Computed values

CsGe [C2/c] by G₀W₀@r2SCAN (with r2SCAN's spin-orbit coupling added) -> calculated direct QP gap (G₀W₀+SOC) 2.38 eV, calculated difference between the direct and fundamental band gaps (G0W0+SOC) 0.02 eV
SrCd2As2 [P-3m1, #164] by G₀W₀@r2SCAN (with r2SCAN's spin-orbit coupling added) -> calculated direct QP gap (G₀W₀+SOC) 0.90 eV, calculated difference between the direct and fundamental band gaps (G0W0+SOC) 0.00 eV
ordered KIn0.75Al0.25P [Pm, #6] by G₀W₀@r2SCAN (with r2SCAN's spin-orbit coupling added) -> calculated direct QP gap (G₀W₀+SOC) 1.56 eV, calculated difference between the direct and fundamental band gaps (G0W0+SOC) 0.07 eV
cesium strontium iodide [Cmcm, #63] by G₀W₀@r2SCAN (with r2SCAN's spin-orbit coupling added) -> calculated direct QP gap (G₀W₀+SOC) 6.03 eV, calculated difference between the direct and fundamental band gaps (G0W0+SOC) 0.00 eV